First-principles data

Task: estimate the r²SCAN+rVV10 result for the reaction N-H* + Si2H6 → N-SiH2(SiH3)* + H2 (first ligand exchange) on β-Si3N4(0001) slab with 6.0 NH2 and 6.0 NH surface sites per nm² (1.50 nm² supercell).
Answer: zero-point correction to the activation barrier (from the adsorbed state) -0.14 eV, zero-point correction to the transition-state energy (relative to the separated reactants) -0.10 eV, zero-point correction to the adsorption energy before reaction 0.04 eV and zero-point correction to the reaction energy (from the separated reactants to the separated products) -0.18 eV

Task: estimate the r²SCAN+rVV10 result for the etch step (*O)3SiH + HF(g) + H2O(g) → (*O)2SiHF + *OH + H2O(g) (HF breaking the Si-O back bond, with H2O as the proton's relay) on α-cristobalite SiO2(101) with 4.9 Si-H per nm² (1.63 nm² cell).
Answer: zero-point correction to the activation barrier (from the adsorbed state) -0.04 eV, zero-point correction to the transition-state energy (relative to the separated reactants) 0.13 eV, zero-point correction to the co-adsorption energy of both molecules before reaction 0.17 eV and zero-point correction to the reaction energy (from the separated reactants to the separated products) 0.10 eV